Calculated properties

According to LDA, PtCo2NiGe4 (Pm, no. 6) (remark: doubtful: it includes the strain energy of another functional's geometry) has an alloy formation enthalpy from the Pm parent compounds PtNi3Ge4 and PtCo3Ge4 of -2.082 meV atom⁻¹.
According to LDA, PtCoNi2Ge4 (Pm, no. 6) (remark: doubtful: it includes the strain energy of another functional's geometry) has an alloy formation enthalpy from the Pm parent compounds PtNi3Ge4 and PtCo3Ge4 of -17.38 meV atom⁻¹.